First-principles data

At the r²SCAN+rVV10 level, a neutral Sn-on-S antisite defect (Sn$_{\mathrm{S}}$) (site 1 of 3) in Sn$_3$GeS$_3$Se$_5$ (space group P3m1) (48-atom host supercell) shows an average outward displacement of the defect's nearest neighbors of 0.245 Å and a maximum displacement of a host atom from its unrelaxed position of 1.058 Å.
At the DFT (r2SCAN) level, a neutral Al-on-Si antisite defect (Al$_{\mathrm{Si}}$) in Al$_6$CoSi$_2$ (space group P31m) (27-atom host supercell) shows an average outward displacement of the defect's nearest neighbors of 0.019 Å and a maximum displacement of a host atom from its unrelaxed position of 0.049 Å.
According to DFT (r2SCAN), the neutral vanadium vacancy (Vac$_{\mathrm{V}}$) (next to 14 V) in AlV$_3$ (space group Cmmm) (36-atom host supercell) has an average outward displacement of the defect's nearest neighbors of -0.036 Å and a maximum displacement of a host atom from its unrelaxed position of 0.162 Å.
According to DFT (r2SCAN), the neutral Ba vacancy (V$_{\mathrm{Ba}}$) in Ir$_2$CaBaN$_2$ (space group P$\bar{4}$m2) (24-atom host supercell) has an average outward displacement of the defect's nearest neighbors of 0.029 Å and a maximum displacement of a host atom from its unrelaxed position of 0.243 Å.
According to DFT (r2SCAN), a neutral Pt vacancy (5-fold site) in LuPt2Si2 (space group P4/nmm) (30-atom cell) has an average outward displacement of the defect's nearest neighbors of -0.272 Å and a maximum displacement of a host atom from its unrelaxed position of 0.305 Å.
At the DFT (r2SCAN) level, the neutral Mo vacancy (V$_{\mathrm{Mo}}$) in Ni$_3$Mo (space group P6$_3$/mmc) (24-atom host supercell) shows an average outward displacement of the defect's nearest neighbors of -0.006 Å and a maximum displacement of a host atom from its unrelaxed position of 0.045 Å.
At the r²SCAN+rVV10 level, a neutral Te-on-W antisite defect (Te$_{\mathrm{W}}$) (next to 6 Te) in MoWSeTe$_3$ (space group Pmm2) (24-atom host supercell) shows an average outward displacement of the defect's nearest neighbors of 0.291 Å and a maximum displacement of a host atom from its unrelaxed position of 0.662 Å.
According to DFT (r2SCAN), a neutral Al-on-Ir antisite defect (Al$_{\mathrm{Ir}}$) in Al$_3$IrHf$_2$ (space group P6$_3$/mmc) (36-atom host supercell) has an average outward displacement of the defect's nearest neighbors of 0.074 Å and a maximum displacement of a host atom from its unrelaxed position of 0.076 Å.
At the DFT (r2SCAN) level, a neutral Li vacancy in KLi2As (space group R-3m) (52-atom cell) shows an average outward displacement of the defect's nearest neighbors of -0.034 Å and a maximum displacement of a host atom from its unrelaxed position of 0.272 Å.
According to DFT (r2SCAN), the neutral Zr vacancy (V$_{\mathrm{Zr}}$) in RuZr$_4$ (space group I4/m) (25-atom host supercell) has an average outward displacement of the defect's nearest neighbors of -0.001 Å and a maximum displacement of a host atom from its unrelaxed position of 0.187 Å.
At the DFT (r2SCAN) level, a neutral Ga-on-Rh antisite defect (Ga$_{\mathrm{Rh}}$) in GaCuRhTa (space group F$\bar{4}$3m) (32-atom host supercell) shows an average outward displacement of the defect's nearest neighbors of 0.056 Å and a maximum displacement of a host atom from its unrelaxed position of 0.057 Å.
According to DFT (r2SCAN), a neutral Al vacancy in Sc3In2Al (space group P4/mmm) (24-atom cell) has an average outward displacement of the defect's nearest neighbors of -0.031 Å and a maximum displacement of a host atom from its unrelaxed position of 0.101 Å.
At the hybrid DFT (HSE06) level, the neutral S vacancy (V$_{\mathrm{S}}$) (site 4 of 4) in Sn$_3$Pb$_4$S$_4$Se$_3$ (space group Cm) (42-atom host supercell) shows an average outward displacement of the defect's nearest neighbors of -0.080 Å and a maximum displacement of a host atom from its unrelaxed position of 0.190 Å.
According to DFT (r2SCAN), the neutral Mo vacancy (V$_{\mathrm{Mo}}$) (site 2 of 2) in Ir$_2$Mo$_5$Nb (space group P$\bar{4}$m2) (32-atom host supercell) has an average outward displacement of the defect's nearest neighbors of -0.049 Å and a maximum displacement of a host atom from its unrelaxed position of 0.154 Å.
According to DFT (r2SCAN), the neutral W vacancy (V$_{\mathrm{W}}$) (site 1 of 3) in Mo$_2$W$_4$NbTa (space group P$\bar{4}$m2) (32-atom host supercell) has an average outward displacement of the defect's nearest neighbors of -0.014 Å and a maximum displacement of a host atom from its unrelaxed position of 0.022 Å.
According to DFT-PBEsol, the neutral In vacancy (V$_{\mathrm{In}}$) (site 1 of 3) in ordered In$_{0.6}$Ga$_{0.4}$N (space group Cm) (30-atom host supercell) has an average outward displacement of the defect's nearest neighbors of 0.115 Å and a maximum displacement of a host atom from its unrelaxed position of 0.126 Å.